Task: estimate the r²SCAN result for Ge at the Si position in Cu2FeSiS4 (space group No. 31) (site fraction 1/4).
Answer: total magnetization of the cell 16 μB and maximum local spin moment 3.320 μB

Task: estimate the PBEsol result for Sn at the I position (site 3 of 4) in BaPdI4O12 (space group No. 1) (with 12.5% tin).
Answer: total magnetization of the cell 1 μB and maximum local spin moment 0.368 μB

Q: What does PBEsol+U give for a neutral Mn interstitial in RbMnO6I (space group No. 149) (simulation box of 27 atoms)?
A: The total magnetization of the cell is 16 μB and the maximum local spin moment is 4.732 μB.

Task: estimate the optPBE-vdW result for I at the Se position in Mg2CuGaSe4 (space group No. 121) (site fraction 1/20) (remark: doubtful: the moment doesn't fit the electron count, so bands are partly filled on this k-mesh).
Answer: total magnetization of the cell 0.744 μB and maximum local spin moment 0.166 μB

Task: estimate the r²SCAN result for N at the O position in K2RuO2F4 (space group No. 12) (site fraction 1/8).
Answer: total magnetization of the cell 1 μB

Task: estimate the optPBE-vdW result for Cl at the O position (3-fold site) in a sheet of MnTeMoO6 (site fraction 1/24) (remark: not the ground state).
Answer: total magnetization of the cell 21 μB and maximum local spin moment 4.445 μB

Q: What does LDA give for a neutral O interstitial in CaFeTeO6 (space group No. 149) (simulation box of 27 atoms)?
A: The total magnetization of the cell is 8.001 μB and the maximum local spin moment is 1.790 μB.

Q: What does PBEsol give for Fe at the Si position in stannite Cu2ZnSiTe4 (space group No. 121) (site fraction 1/4) (remark: doubtful: the moment doesn't fit the electron count, so bands are partly filled on this k-mesh)?
A: The total magnetization of the cell is 3.776 μB and the maximum local spin moment is 3.035 μB.

Q: What does r²SCAN give for a neutral Cd monovacancy in Cd4OF6 (space group No. 137) (simulation box of 44 atoms)?
A: The total magnetization of the cell is 2 μB and the maximum local spin moment is 0.902 μB.

Q: What does PBEsol give for a neutral Rb interstitial in RbTe (space group No. 189) (simulation box of 36 atoms) (remark: doubtful)?
A: The total magnetization of the cell is 0.000 μB and the maximum local spin moment is 0.000 μB.

Q: What does LDA give for Mg at the Ta position in Ta2VO6 (space group No. 136) (site fraction 1/8) (remark: not the ground state)?
A: The total magnetization of the cell is 9 μB and the maximum local spin moment is 1.903 μB.

Task: estimate the LDA result for Sb at the Te position in ordered Mg0.5Cd0.25Hg0.25Te (space group No. 82) (site fraction 1/16) (remark: doubtful: the moment doesn't fit the electron count, so bands are partly filled on this k-mesh).
Answer: total magnetization of the cell 0.827 μB and maximum local spin moment 0.153 μB

Q: What does PBEsol+D3(BJ) give for a neutral Mg monovacancy (site 2 of 2) in Mg2AlBiO6 (space group No. 146) (simulation box of 40 atoms)?
A: The total magnetization of the cell is 2 μB and the maximum local spin moment is 0.294 μB.

Q: What does BEEF-vdW give for a neutral Li interstitial in VB2F8 (space group C2/m) (33-atom cell)?
A: The total magnetization of the cell is 10 μB and the maximum local spin moment is 3.066 μB.

Task: estimate the WC result for Re at the Cu position in copper molybdate-III (space group No. 2) (site fraction 1/4) (remark: not the ground state).
Answer: total magnetization of the cell 2 μB and maximum local spin moment 1.306 μB

Task: estimate the PBEsol result for Re at the Zn position in zinc-blende ZnS (with 12.5% rhenium).
Answer: total magnetization of the cell 0.921 μB and maximum local spin moment 0.397 μB

Q: What does r²SCAN give for P substituting for O (next to 3 V) in CaV2O5 (space group P21/m) (1 in 20)?
A: The total magnetization of the cell is 1 μB and the maximum local spin moment is 0.771 μB.

Q: What does r2SCAN+rVV10 give for Re at the As position (6-fold site) in arsenic triselenide (space group No. 12) (site fraction 1/12)?
A: The total magnetization of the cell is 2 μB.

Q: What does r²SCAN give for P substituting for Se in a sheet of MoSSe (1 in 12)?
A: The total magnetization of the cell is 1 μB and the maximum local spin moment is 0.252 μB.

Task: estimate the HISS result for neutral antisite Ni on the Cu sublattice in PtNiCu2 (space group No. 139) (simulation box of 32 atoms) (remark: doubtful).
Answer: total magnetization of the cell 9.317 μB

Q: What does rev-vdW-DF2 give for neutral antisite S on the Sb sublattice (site 3 of 3) in SbS (space group No. 164) (simulation box of 36 atoms) (remark: doubtful)?
A: The total magnetization of the cell is 0.452 μB and the maximum local spin moment is 0.021 μB.

Q: What does PBEsol give for As substituting for O (1-fold site) in tetragonal PbTiO3 (space group P4mm) (1 in 18) (remark: doubtful: the moment doesn't fit the electron count, so bands are partly filled on this k-mesh)?
A: The total magnetization of the cell is 0.861 μB and the maximum local spin moment is 0.234 μB.

Task: estimate the r²SCAN result for N substituting for O in Pd2OCl2 (space group I41/amd) (12.5% N) (remark: doubtful: the moment doesn't fit the electron count, so bands are partly filled on this k-mesh).
Answer: total magnetization of the cell 0.864 μB and maximum local spin moment 0.099 μB

Task: estimate the PBEsol result for a neutral F interstitial in PbFCl-type BaFI (simulation box of 24 atoms) (remark: doubtful).
Answer: total magnetization of the cell 0.333 μB and maximum local spin moment 0.057 μB